Computed values

Crystal & Symmetry & Case & Method & Remark & Result \\
\hline
Hf2 Sc2 Zr1 & R$\bar{3}$m & - & PBEsol & - & theoretical E$_{g}$ 0.0 eV \\
orthorhombic copper zinc silicon sulfide & - & Sc atom occupying a Zn lattice site, site fraction 1/4 & AM05 & - & net spin magnetization integrated over the cell 0.924 μ_B; highest spin magnetic moment among all atomic sites 0.502 μ_B \\
Ca2 In3 Mg1 Sr2 & R3m & - & mBEEF & doubtful: it includes the strain energy of another functional's geometry & mixing energy relative to Sr$_{4}$MgIn$_{3}$ and Ca$_{4}$MgIn$_{3}$ in the R$\bar{3}$m structure 8.395 meV/atom \\
C3 Ga1 N1 Si3 & Pm & neutral C vacancy (site 3 of 3), 32-site supercell, all Δμ = 0 relative to the elemental phases & HSE06 & doubtful: it includes the strain energy of another functional's geometry & formation enthalpy 5.2 eV \\
Hf3Zr2TiN6 & P-3m1 & S substituting for N (site 2 of 3), 1 in 24 & r²SCAN+D3(BJ) & - & DOS within ~0.4 eV of E$_{F}$ 0.312 states/eV per atom \\
Fe1 Pt5 & P4/mmm & (110) face, film 3.9 angstroms in thickness & MEAM (force field) & - & γ$_{surf}$ 2.4 J/m² \\
Pd2Sn3 & P63/mmc & (0001) surface, 13.0 Å film & HISS & - & WF 4.0 eV \\
Rh3 V2 & Immm & (001) face, film 20.6 angstroms in thickness & HSEsol & - & DOS within ~0.2 eV of E$_{F}$ 0.697 states/eV per atom \\
LaPtGe2 & P21/m & neutral Pt vacancy, 32-atom cell, from the pure elements & MACE-MPA-0 (machine-learned potential) & - & formation enthalpy 2.2 eV \\
Ir1 Mn1 Nb1 Ru1 & F$\bar{4}$3m & (110) face, film 4.4 angstroms in thickness & r²SCAN & - & magnetization M 1.1 Bohr magnetons per atom \\
Ag8 Ga1 & I4/mmm & neutral Ga-on-Ag antisite (next to 10 Ag and 2 Ga), simulation box of 27 atoms & r²SCAN & - & DOS within ~0.4 eV of E$_{F}$ 0.267 states/eV per atom \\
magnesium nitride & P6$_{3}$/mmc & (10$\bar{1}$0) face, film 6.0 angstroms in thickness & HSE12 & - & E$_{vac}$ − E$_{CBM}$ 2.4 eV \\